Simulation summary

When Sc2GaAlS6 (space group R3m) is calculated with HSE06+D3, the theoretical band gap is 2.56 eV.
We ran r2SCAN meta-GGA on Al2O2(TeO3) (space group P-1) and found that its bulk modulus is 81 GPa.
We ran r2SCAN meta-GGA on tetragonal Be1 O6 V2 (space group I4₁/acd, #142) and found that its formation energy is -2.58 eV/atom.
We ran HSE06 hybrid DFT on hexagonal Ni1 S8 W4 (space group P6₃mc, #186) and found that its theoretical least direct gap is 1.61 eV and its theoretical band gap with spin-orbit coupling is 0.56 eV.
When Sr4GeSi3O8(OH)8 (space group P1) is calculated with r2SCAN meta-GGA, the net magnetic moment is 0.00 μB/atom.
We ran r2SCAN meta-GGA on tetragonal W4 Zn1 Zr1 (space group P4/nmm, #129) and found that its net magnetic moment is 0.00 μB/atom.
We ran r2SCAN+rVV10 on the orthorhombic Cs1 Sb1(010) surface (space group Cmcm, #63) and found that its surface energy is 0.16 J/m2.
When monoclinic Ba1 Cu1 Si2 Th1 Zn1 (space group P2₁/m, #11) is calculated with r2SCAN meta-GGA (remark: the magnetic order is undecided), the largest atomic moment is 0.06 μB, the magnetisation is 0.04 T and the size of the spin polarisation at Fermi level is 6 %.